Calculated properties

r2SCAN meta-GGA run on Au3Ti2Mg in No. 123 (remark: without LO-TO splitting) finished: top zone-centre optical mode = 244 cm⁻¹
r2SCAN meta-GGA run on Ta5C2Ge2Sn in No. 160 (remark: without LO-TO splitting) finished: top zone-centre optical mode = 680 cm⁻¹